First-principles data

PET-OMat-S (machine-learned potential) predicts that O4 Si1 Zr1 in Cmmm, #65 (at p = 3 GPa) has an enthalpy with the P4̄m2 phase taken as zero of -268.1 meV/atom.